First-principles data

When the band of the antisymmetric Si-O stretch of O bonded to Mo and Si (one mode per cell) at the reacting site after the step O-H* + (O)2MoCl3* → (O)3MoCl2* + HCl (earlier: MoCl5 binds at O-H and loses Cl as HCl, then the grafted group loses Cl as HCl to another O-H) on amorphous SiO2 with 4.1 OH/nm² (supercell cross-section 1.5 nm²) is calculated with GGA-PBEsol (remark: one small patch, and a learned potential made the glass; the product may have lower forms), the average length of the stretching bonds is 1.680 Å.